We ran r2SCAN on Cl substituting for Si at the coincidence interface of B20 CoSi(001) with N-terminated TiN(111) (solute on an Si site 0.8 Å from the interface, one per 1.15 nm², 6:15 cell match, 0° rotation, TiN strain 1.5% and -2.4%) (remark: not checked against measurements; an idealized interface, with no sites tried inside the TiN; the host has moments that may be an artifact; the interface was relaxed in a higher electronic state) and found that its segregation energy from a substitutional site in bulk CoSi (negative if bound) is -2.49 eV.